{"formula": "Y3P2Se", "sg": "Immm, No. 71", "case": "pair: P Se", "xc": "PET-MAD, in a cluster expansion on structures that the potential relaxed and DFT didn't", "fraction of antisite defects at 1000 K (ML potential cluster expansion) [%]": 66.7, "ordering energy from an MLIP-based cluster expansion [meV atom⁻¹]": 5}
{"formula": "SrZnSnSe4", "sg": "Ama2, No. 40", "xc": "r2SCAN+rVV10", "energy relative to competing phases [meV atom⁻¹]": 12}
{"formula": "SrIn", "sg": "Pm-3m, No. 221", "xc": "PBEsol", "net magnetization [μ_B/atom]": 0.00}
{"formula": "Rb2NaScF6", "sg": "Fm-3m", "xc": "r²SCAN", "net magnetization [μ_B/atom]": 0.00}
{"formula": "B2S3", "sg": "R-3c", "xc": "r2SCAN with independent particles and HSE06's gap, where absorption reaches 1 per μm", "optical absorption edge taken at α = 1 μm⁻¹ [eV]": 2.46}
{"formula": "CH3NH3F", "sg": "R3m, No. 160", "xc": "r2SCAN+rVV10", "mean atomic volume [Å³/atom]": 8.1}
{"formula": "SrP3", "sg": "C2/m", "xc": "HSE06", "calculated direct band gap [eV]": 0.96}
{"formula": "Li2Ni4GeSi", "sg": "P4/mmm, No. 123", "xc": "r²SCAN", "heat of formation [eV atom⁻¹]": -0.40}